At the r2SCAN meta-GGA level, Si on Ta's site in amorphous Ta50C25N25 (mean over sites) (remark: not checked against measurements; a learned potential made the glass; some hops don't start from their lowest state; some hops differ from the host atom's; sites were chosen for an easy hop of the host's atom) shows a vacancy binding energy, Eb, with a neighbouring Ta vacancy (positive if attractive) of 0.36 eV and a ΔQ relative to Ta self-diffusion (ΔEm − Eb, vacancy mechanism, Eb > 0 for attraction) of -1.52 eV.
According to BEEF-vdW on rescaled rev-vdW-DF2 geometries, the δ-Ni₂Si(100) slab in which one Ni atom 4.4 Å below the Ni-terminated surface is replaced by Ag (axes chosen so that b < a < c) (remark: the same calculation in rev-vdW-DF2 missed its lab check on pure metals; the clean slab may be magnetic) has a reaction energy for substituting Ag for Ni, consuming solid Ag and forming ferromagnetic solid Ni of 1.82 eV.
According to scalar-relativistic r2SCAN, a neutral Xe atom interacting with a neutral Hf atom in vacuum (head-on approach along the lowest potential curve found, at the stated c.m. energy) (remark: not checked against measurements; lacks spin-orbit coupling, which matters here) has a closest-approach distance at 1 eV of 2.586 Å, a closest-approach distance at 3 eV of 2.272 Å, a closest-approach distance at 10 eV of 1.931 Å, a closest-approach distance at 30 eV of 1.620 Å and a closest-approach distance at 100 eV of 1.287 Å.
At the r2SCAN meta-GGA level, slip along [001] on the (110) plane of nickel monoaluminide in No. 221 (ε∥ = +2% (biaxial, in-plane, tension positive)) (remark: not checked against measurements) shows an unstable stacking-fault energy, relaxed only along the normal of 1458 mJ/m², a fraction of the full slip at which the generalized stacking fault energy peaks, relaxed only along the normal of 0.5 and a maximum restoring stress, relaxation along the plane normal only of 16.28 GPa.
According to r2SCAN meta-GGA, an O atom (bonded to 2 In and 2 Ga; 3.72 Å from the defect) at interstitial H (charge -1; as a hydroxyl; nearest metals Ga at 2.3 Å, In at 2.5 Å, In at 2.7 Å, In at 2.7 Å and In at 2.9 Å) in amorphous In-Ga-O with In:Ga = 1:1 (remark: not checked against measurements; a learned potential made the glass; metals trap two of the electrons, and in HSE06 such forms are almost never as stable as charge +1; without the cell's charged background, about 0.2 eV higher per unit of positive charge; with the core hole its sign may differ) has a ΔEB(O 1s, initial state) with respect to the pristine-film O average of 0.43 eV and an initial-state ΔBE(O 1s) vs. the same atom without the defect of 0.00 eV.
According to PBEsol + a Boltzmann size-effect model, Ni₂CaGe₂ in No. 139 (no grain boundaries, completely diffuse surface scattering, orientation average) (remark: not checked against measurements; its bulk resistivity comes from a calculation that missed its lab check) has a thin-film resistivity at 295 K and 5 nm thickness of 27.1 μΩ-cm, a thin-film resistivity at 295 K and 10 nm thickness of 22.2 μΩ-cm, a thin-film resistivity at 295 K and 20 nm thickness of 19.7 μΩ-cm and a thin-film resistivity at 295 K and 50 nm thickness of 18.3 μΩ-cm.
At the r2SCAN meta-GGA level, an O atom (bonded to 2 In and 2 Zn; 2.51 Å from the defect) at interstitial H (charge -1; as H on metal; nearest metals In at 1.8 Å, In at 2.3 Å, Zn at 2.4 Å, Zn at 3.0 Å and Zn at 3.1 Å) in non-crystalline In–Ga–Zn oxide with [In]:[Ga]:[Zn] = 2:1:1 (remark: not checked against measurements; a learned potential made the glass; usually not the lowest form at this charge; without the cell's charged background, about 0.2 eV higher per unit of positive charge; with the core hole its sign may differ) shows a ΔEB(O 1s, initial state) with respect to the pristine-film O average of 0.20 eV and an initial-state ΔBE(O 1s) vs. the same atom without the defect of -0.07 eV.
According to LAK ΔSCF on r2SCAN geometries, an In atom (with a share of the trapped electrons; neighbours O at 2.09, 2.21, 2.27 and 2.51 Å; nearest metal In at 2.77 Å; 4.6 Å from the defect) at interstitial H (charge -1; as a hydroxyl; nearest metals Ga at 2.4 Å, Ga at 2.7 Å, In at 2.7 Å, Ga at 2.9 Å and Ga at 3.6 Å) in amorphous In-Ga-O with In:Ga = 1:5 (remark: not checked against measurements; a learned potential made the glass; metals trap two of the electrons, and in HSE06 such forms are almost never as stable as charge +1; includes a lasting rearrangement of the glass; without the cell's charged background, about 0.2 eV higher per unit of positive charge) has an In 3d XPS binding energy shift vs. the mean over In atoms in the defect-free film of -0.42 eV.
At the rev-vdW-DF2//r2SCAN+rVV10 level, the reaction NH3(g) → NH2* + H* (dissociative adsorption) at the two atoms of one dimer (bare Ge and bare Ge) on otherwise H-terminated Ge(001)-(2×1) (surface supercell of 2.56 nm²) (remark: not checked against measurements) shows a reactant adsorption energy (negative if bound) of -0.97 eV and an energy of reaction, from isolated reactants to product of -0.76 eV.
According to rev-vdW-DF2, an ethylbenzene adlayer on Mo(321) (1.67 nm² cell, PhEt: ethylbenzene) has a work function at an adsorbate density of 0.6 nm⁻² of 4.01 eV, an adsorbate Bader charge, averaged over the adlayer, at 0.6 adsorbates/nm² of -1.05 e, a work function at an adsorbate density of 1.2 nm⁻² of 3.60 eV, an adsorbate Bader charge, averaged over the adlayer, at 1.2 adsorbates/nm² of -1.13 e, a work function at an adsorbate density of 1.8 nm⁻² of 3.42 eV and an adsorbate Bader charge, averaged over the adlayer, at 1.8 adsorbates/nm² of -1.16 e.
At the r2SCAN meta-GGA level, a Zn atom (neighbours O at 1.92, 1.93 and 1.99 Å; H at 1.73 Å; nearest metal Zn at 2.88 Å; 1.73 Å from the defect) at interstitial H (charge 0; as H on metal; nearest metals Zn at 1.7 Å, Zn at 1.7 Å, Zn at 2.8 Å, Zn at 3.0 Å and Zn at 3.1 Å) in non-crystalline In–Ga–Zn oxide with [In]:[Ga]:[Zn] = 1:3:6 (remark: a learned potential made the glass; the structure isn't a minimum in HSE06; this form is never the stable one in HSE06) shows a l = 0 component of the spin population in the atom's PAW augmentation sphere of -0.005 electrons, an on-site p spin magnetisation within the PAW radius of 0.010 electrons and an on-site d spin population (PAW sphere) of 0.032 electrons.
According to r2SCAN+rVV10, an unsupported (100) thin film of β-phase (C2/m) Ga₂O₃ with a thickness of 6 cation layers (hkl relative to a 12.2 Å × 3.0 Å × 5.8 Å cell, unpassivated) (remark: not checked against measurements) has a γ_surf (mean of both faces) of 0.89 J/m^2, an energy relative to the bulk β (C2/m) phase of 163.5 meV per cation and a size of the vacuum-level shift from one face to the other of 0.00 eV.